{"compound": "V3Mo3Al", "space_group": "P-1", "system": "(100) surface, 10.2 Å film", "method": "r²SCAN", "surface energy [J/m2]": 2.76}
{"compound": "Sc4Ir3Ag", "space_group": "#166", "system": "(11-20) surface plane, 4.6 Å thin film", "method": "r²SCAN", "mean distance to the nearest neighbour [Å]": 2.643, "distance between the film's outermost nuclei [Å]": 2.404, "shortest distance between two atoms [Å]": 2.589}
{"compound": "AuCu5Sn3Bi3", "space_group": "#156", "system": "v_Sn⁰ defect (site 2 of 3), pure-element reservoirs, 36-atom supercell", "method": "r2SCAN+SOC", "remark": "doubtful: it includes the strain energy of another functional's geometry", "formation energy [eV]": 1.26}
{"compound": "K6O2Se", "space_group": "#162", "system": "(11-20) surface plane, 13.8 Å thin film", "method": "r²SCAN", "electron affinity [eV]": 0.94}
{"compound": "Pd6InSn", "space_group": "#187", "method": "MACE-MPA-0 (machine-learned potential)", "shear modulus (Hill average) [GPa]": 42.50, "Young's modulus (Hill average) [GPa]": 115.5, "elastic constant C11 [GPa]": 199.9, "elastic constant C12 [GPa]": 110.0, "elastic constant C13 [GPa]": 96.34, "elastic constant C33 [GPa]": 222.0}
{"compound": "Ge2Sb2Se5", "space_group": "#164", "method": "rev-vdW-DF2", "volume [Å³/atom]": 25.1}
{"compound": "MoRh2", "space_group": "#62", "system": "(0 0 1) surface plane, 16.4 Å thin film", "method": "HSE", "work function [eV]": 4.26}
{"compound": "UCu2Ge2", "space_group": "#139", "method": "BEEF-vdW", "net magnetic moment [μB/atom]": 0.54, "experiment": "saturation moment per atom 0.176 μB"}
{"compound": "Pt2NiCu5", "space_group": "R3m", "method": "PET-OMat-S (machine-learned potential)", "bulk modulus [GPa]": 171}
{"compound": "BaAuO2", "space_group": "#194", "system": "(11-20) surface plane, 10.5 Å thin film", "method": "mTASK", "remark": "doubtful: a missing or small moment may come from starting with too little spin, or none", "density of states within about 0.2 eV of the Fermi level [states/eV per atom]": 1.633}
{"compound": "Sr3ScTi2O9", "space_group": "#164", "system": "La_Sr defect (site 2 of 2), 1-in-6 replacement", "method": "HSE", "density of states within about 0.4 eV of the Fermi level [states/eV per atom]": 0.288}
{"compound": "Sr3AsClBr2", "space_group": "#123", "system": "Cl_i⁰ defect, pure-element reservoirs, 28-atom supercell", "method": "PET-OMat-S+D3(BJ) (machine-learned potential)", "formation energy [eV]": -2.34}
{"compound": "RbLiSnCl6", "space_group": "#149", "system": "(11-20) surface plane, 9.7 Å thin film", "method": "HSE12", "theoretical smallest direct gap [eV]": 3.182}
{"compound": "La3GeS2", "space_group": "Immm", "system": "(100) surface, 8.5 Å film", "method": "MS0", "work function [eV]": 2.58}
{"compound": "CsRb3Au4O4", "space_group": "#44", "method": "MACE-MPA-0 (machine-learned potential)", "bulk modulus [GPa]": 25}
{"compound": "Ni2AuIn4", "space_group": "#166", "system": "(10-11) surface plane, 10.7 Å thin film", "method": "PET-OMat-S (machine-learned potential)", "surface energy [J/m2]": 0.65}
{"compound": "Zr2TiC", "space_group": "P-6m2", "system": "N substituting for C, 1 in 8", "method": "r2SCAN+SOC", "remark": "doubtful: the average over energy may be far from the value at the Fermi level itself, and can even change the other way", "density of states within about 0.4 eV of the Fermi level [states/eV per atom]": 0.779}
{"compound": "DyTi2Ga4", "space_group": "#139", "system": "v_Ti⁰ defect, 28-site supercell", "method": "GGA-PBEsol", "remark": "doubtful", "net spin moment of the cell [μB]": 19.08}
{"compound": "Be2SnPbPAs3", "space_group": "#1", "method": "HSE", "mean distance from Pb to its 4 nearest neighbours [Å]": 2.661}
{"compound": "Sc8AlInSe2S4", "space_group": "#12", "method": "GGA-PBEsol", "formation energy [eV/atom]": -1.45}
{"compound": "Sr2Pt4Ga3Bi", "space_group": "#21", "system": "Zn_Ga defect (4-fold site), 1-in-9 replacement", "method": "r²SCAN", "substitution energy [eV]": 0.14}
{"compound": "Hg4Zn12SeS15", "space_group": "#8", "method": "DD-r2SCANH", "theoretical widest gap near the Fermi level [eV]": 2.410, "theoretical gap between filled and empty levels [eV]": 2.410}
{"compound": "cubic FeZrF6", "system": "v_Fe⁰ defect, 32-site supercell", "method": "r2SCAN-L", "density of states within about 0.4 eV of the Fermi level [states/eV per atom]": 0.293, "spin polarisation near the Fermi level [%]": -100, "net spin moment of the cell [μB]": 14, "largest spin moment on one atom [μB]": 4.055}
{"compound": "Cr5Mn", "space_group": "C2/m", "method": "PET-OMat-S (machine-learned potential)", "volume [Å³/atom]": 11.5}